{"compound": "Ga4TeSeS2", "space_group": "P3m1", "method": "PBE0", "theoretical band gap [eV]": 1.8}
{"compound": "zinc-blende GaAs", "space_group": "F-43m", "experimental value": "band gap 1.35 eV (ZnS type, 298 K)", "method": "HSE06@PBE", "theoretical band gap [eV]": 0.9}
{"compound": "In6Al", "space_group": "C2/m", "method": "r2SCAN meta-GGA", "remark": "doubtful: it relaxed to a cell whose proportions differ from the given one's by over 8%", "theoretical band gap [eV]": 0.0}
{"compound": "AgCuI2", "space_group": "P3m1", "method": "HSE06 hybrid DFT", "theoretical band gap [eV]": 2.5}